MS0 gives orthorhombic Nb6AlSi2C3 (Cmcm, no. 63) an energy of mixing from Nb2AlC and Nb2SiC in the P63/mmc structure of 11.77 meV/atom.